DFT results

Calculations on BaCu2O2 [I41/amd, No. 141] with r2SCAN (remark: no self-trapped carrier was found) yield an energy gain on self-trapping of an excess electron of 0.00 eV. With r2SCAN, we obtain for reidite (zirconium(IV) silicate) an energy gain on self-trapping of an excess electron of 0.70 eV, an electron polaron level depth (E_CBM − ε_pol) of 1.58 eV and an electron self-trapping energy at a metal or metalloid site of 0.70 eV. Calculations on BiTa3O9 [P21/m, No. 11] with r2SCAN (remark: no self-trapped carrier was found) yield an energy gain on self-trapping of an excess electron of 0.00 eV. Calculations on MgHfO3 [R-3] with r2SCAN yield an energy gain on self-trapping of an excess electron of 0.70 eV, an electron polaron level depth (E_CBM − ε_pol) of 1.99 eV and an electron self-trapping energy at a metal or metalloid site of 0.70 eV.